| Crystal | Symmetry | Functional | TO phonon at Γ [cm⁻¹] | measured |
|---|---|---|---|---|
| zinc-blende cuprous chloride | F$\bar{4}$3m | rVV10 | 137 | zone-centre TO phonon = 156 cm⁻¹ |
| rock-salt lead(II) telluride | Fm$\bar{3}$m | OFR2 | 38.9 | zone-centre TO phonon = 32 cm⁻¹ |